Simulation summary

A (100) slab of TiWO₃ (space group #12) (20.8 Å film) was studied in r2SCAN, where its density of states within about 0.2 eV of the Fermi energy equals 0.507 states/eV per atom.
Within HSE06, Ru₂Ir₂CuAl₃ (space group #166) is found to have a density of states within about 0.2 eV of the Fermi energy of 0.439 states/eV per atom.
Within r2SCAN, a (100) slab of CaAu₂Zn₅ (space group #71) (9.5 Å film) is found to have a density of states within about 0.2 eV of the Fermi energy of 0.421 states/eV per atom.
Within r2SCAN, Pd₅SnSe₂ (space group #139) is found to have a density of states within about 0.2 eV of the Fermi energy of 0.406 states/eV per atom.
A (101̄1) slab of IrNi₂Sb₆ (space group #162) (11.3 Å film) was studied in HSE06, where its density of states within about 0.2 eV of the Fermi energy equals 0.296 states/eV per atom.
A (100) slab of Nb₂Co₂In (space group #127) (3.5 Å film) was studied in r2SCAN, where its density of states within about 0.2 eV of the Fermi energy equals 0.853 states/eV per atom, its spin polarization around the Fermi energy equals 44.17 % and its largest single-site spin moment (m_max) equals 1.700 Bohr magnetons.
A sheet of Zr2PS2 (space group R-3m) (1 layer) was studied in rVV10, where its density of states within about 0.2 eV of the Fermi energy equals 0.401 states/eV per atom.
Within r2SCAN, a (010) film of RuCuO4 (about 9 Å thick ({100} on the underlying tetragonal axes), with S for the outermost O) is found to have a density of states within about 0.2 eV of the Fermi energy of 0.481 states/eV per atom.
Within PBEsol, the (10-10) surface of Y3RhPd2Sn3 (space group P-62m) (19.5 Å film) is found to have a density of states within about 0.2 eV of the Fermi energy of 0.547 states/eV per atom.
A (110) slab of TiV₂Cr (space group #123) (8.3 Å film) was studied in r²SCAN+rVV10, where its density of states within about 0.2 eV of the Fermi energy equals 1.044 states/eV per atom.
Within HSE06, the (110) surface of Ti4CuZn (space group P4/mmm) (6.2 Å film) is found to have a density of states within about 0.2 eV of the Fermi energy of 0.751 states/eV per atom.
Within PBEsol, a (100) slab of SrMgAgSn₂ (space group #119) (9.2 Å film) (remark: doubtful) is found to have a density of states within about 0.2 eV of the Fermi energy of 0.388 states/eV per atom.
A (010) slab of Y₆AsSb₅ (space group #12) (19.3 Å film) was studied in PBEsol, where its density of states within about 0.2 eV of the Fermi energy equals 0.213 states/eV per atom.
The (10-10) surface of YRhZn (space group P-62m) (6.1 Å film) was studied in r2SCAN, where its density of states within about 0.2 eV of the Fermi energy equals 0.513 states/eV per atom.
Within r2SCAN, PdNiCuIn₂ (space group #156) is found to have a density of states within about 0.2 eV of the Fermi energy of 0.521 states/eV per atom.
Within r2SCAN, Au2SnBi2 (space group P21/m) is found to have a density of states within about 0.2 eV of the Fermi energy of 0.364 states/eV per atom.